DFT results

Calculations on an N atom (in C2H8N, which has no bond to the surface; bonded to 2 H and 2 C; donating 2 H bonds to O) of reacted HNMe2 (turned into C2H8N (with H from the slab, with no bond to the surface)) on AlN(0001), with OH on three in four of the top Al atoms and H2O on the rest (coverage 1.00 per nm²) with r2SCAN ΔSCF on r2SCAN+rVV10 geometries (remark: its lab check passed, but had no case like this; the slab has an unscreened polarization field; the surface is metastable, as it has a lower form; other products may be lower) yield a ΔBE_final(N 1s) vs. substrate peak of 1.47 eV.